Simulation summary

Sc₄MgAg (P4/mmm)
functional: DFT (LDA)
remark: doubtful: it relaxed to a cell whose proportions differ from the given one's by over 8%
density of states within about 0.2 eV of the Fermi level: 1.880 states/eV per atom

TiPtHg (P4/nmm), shear strain of +2.4% between the [100] and [001] directions
functional: DFT-HSE06
density of states within about 0.2 eV of the Fermi level: 0.490 states/eV per atom
energy relative to the unstrained cell: 1.178 meV/atom
shear stress: 0.864 GPa

BaPdCuGa (R3m), under biaxial strain of +1.5% in the (0001) plane
functional: TM
density of states within about 0.2 eV of the Fermi level: 0.631 states/eV per atom
mean Fermi velocity: 4.846 10⁵ m/s
energy relative to the unstrained cell: 3.949 meV/atom
mean in-plane stress, positive in tension: 2.288 GPa

HfZr3Au2 (P4mm)
functional: DFT-PBEsol
density of states within about 0.2 eV of the Fermi level: 0.501 states/eV per atom
shear modulus (Hill average): 50.28 GPa
Young's modulus (Hill average): 134.2 GPa
elastic constant C11: 198.7 GPa
elastic constant C12: 86.17 GPa
elastic constant C13: 119.8 GPa

AlZr₆Sn (P6̄m2), in the unit cell of MgZr₆Sn
functional: DFT (LDA)
density of states within about 0.2 eV of the Fermi level: 0.687 states/eV per atom

cobalt digermanide (Fm3̄m)
functional: LAK
density of states within about 0.2 eV of the Fermi level: 0.449 states/eV per atom
mean Fermi velocity: 6.354 10⁵ m/s

Ga₅N₄Sb (I4̄m2)
functional: optB88-vdW
remark: doubtful
density of states within about 0.2 eV of the Fermi level: 0.199 states/eV per atom

NbNi₂ (Immm), under biaxial strain of +2.4% in the (001) plane
functional: DFT-HSE06
density of states within about 0.2 eV of the Fermi level: 0.478 states/eV per atom
mean Fermi velocity: 5.513 10⁵ m/s

CaIr2SiGe (I4mm)
functional: LAK
density of states within about 0.2 eV of the Fermi level: 0.251 states/eV per atom

Ti₃N (R3̄c)
functional: DFT-HSE06
density of states within about 0.2 eV of the Fermi level: 0.513 states/eV per atom

TaNbV₃ (Cm), at a pressure of 6 GPa
functional: DFT-HSE06
density of states within about 0.2 eV of the Fermi level: 0.910 states/eV per atom

GeSi6C (P3m1), +0.5% biaxial strain in the (0001) plane
functional: WC
density of states within about 0.2 eV of the Fermi level: 0.099 states/eV per atom